Ta2WB6 (R-3m) by hybrid DFT (HSE06) (remark: doubtful: the cell and its end members may not have kept one structure) -> energy of mixing from TaB2 and WB2 in the P6/mmm structure 2.758 meV/atom